Calculated properties

- 4H-SiC [P6_3mc], point defect F_C, 4H polytype, hexagonal (h) C site, charge -1, F relaxed off the site: r2SCAN + T-matrix (remark: not checked against measurements; the defect's scattering is probably a little low; a weak resonance can come from the cell's size) resonant phonon-scattering frequency 4.7 THz